DFT results

crystal, symmetry, system, method, result
Ba4Hf3SnO12, P4/mmm, -, AM05, volume 14.2 Å³ per atom
Ca4BiSe2I, I4/mmm, using the Ca4BiTe2I cell parameters, TPSSh, theoretical band gap 1.93 eV
AgMn2InTe4, I-42m, biaxially strained by +0.75% in the (001) plane, PBEsol, "largest spin moment on one atom 4.103 μB; energy relative to the unstrained cell 0.401 meV/atom; mean in-plane stress, positive in tension 0.278 GPa"
W6GeSi2, P-62m, -, PBEsol, density of states within about 0.2 eV of the Fermi level 0.600 states/eV per atom; elastic constant C11 279.1 GPa; elastic constant C12 322.7 GPa; elastic constant C13 240.9 GPa; elastic constant C33 339.8 GPa; elastic constant C44 111.5 GPa
B2 YCu, -, -, optB88-vdW, density of states within about 0.4 eV of the Fermi level 0.727 states/eV per atom
LaCo3Al2, P6/mmm, -, PET-OMat-S (machine-learned potential), highest zone-centre vibration of the computed cell 400.6 cm⁻¹
Mg2ScZrAu2In2, P-4m2, -, HSE06, density of states within about 0.2 eV of the Fermi level 0.286 states/eV per atom
TiRu2MoN4, P3m1, -, vdW-DF-cx, density of states within about 0.2 eV of the Fermi level 0.727 states/eV per atom
Sr2OPo, P4/nmm, +1.5% shear strain between [001] and [110], PBEsol, theoretical smallest direct gap 1.691 eV
CsCo2P2, I4/mmm, -1.6% uniaxial deformation along [001], HSE06, lowest optical phonon at the zone centre (negative if imaginary) 76.60 cm⁻¹
Sr4Ir4TlCdSi2, I4mm, -, vdW-DF3-opt1, volume 23.6 Å³ per atom
ScNiAl2, P4/mmm, -, r2SCAN, density of states within about 0.4 eV of the Fermi level 0.648 states/eV per atom